Simulation summary

Wulff-shaped particle of tetragonal (P42/nmc) HfO2, with water at a chemical potential of -1.5 eV from a free molecule's energy at 0 K, from bulk and surface energies alone by r²SCAN on r²SCAN+rVV10 geometries (remark: the same calculation in r2SCAN+rVV10 missed its lab check; rough under about 2 nm) -> equivalent sphere diameter below which it is more stable than the monoclinic (P21/c) phase (at that phase's density) 0.95 nm
CaPtSi in Pnma, r2SCAN structure, axes b < a < c by PBEsol + Boltzmann transport with a constant mean free path (remark: the same calculation in r2SCAN missed its lab check; a component's sign depends on the scattering that is assumed) -> normal Hall coefficient at 295 K (low field along a, negative for n-type conduction) 2.96 ×10⁻¹⁰ m³/C, low-field Hall coefficient R$_0$ for H ∥ b at T = 295 K -1.85 ×10⁻¹⁰ m³/C, weak-field ordinary Hall constant at 295 K for a c-axis field (positive if hole-like) -1.59 ×10⁻¹⁰ m³/C, ordinary ⟨R$_H$⟩ (295 K, B → 0, orientation average) -0.160 ×10⁻¹⁰ m³/C
gaseous GaH2F by PBE0-D3(BJ) -> interatomic distance between the central gallium atom and the hydrogen atom of the ligand 1.540 Å, interatomic distance between the central gallium atom and the fluorine atom of the ligand 1.752 Å, IAO partial charge of the central Ga atom 0.90 e, atoms-in-molecules (AIM) charge of the central Ga atom 1.44 e
anatase titanium dioxide, defect pair of N on the O site and an interstitial H atom, charge 0, atom: N with 1 H at 1.03 Å, 3 Ti at 2.00 to 2.05 Å and 2 O at 2.53 Å, part of the defect by r²SCAN ΔSCF (remark: such values missed their lab check) -> ΔE$_B$(N 1s) relative to N_O (q = -1) 0.74 eV, initial-state term of ΔE$_B$(N 1s) (reference: N on the O site, defect charge -1) 0.23 eV, final-state screening term in ΔE$_B$(N 1s) relative to N_O(q = -1) 0.51 eV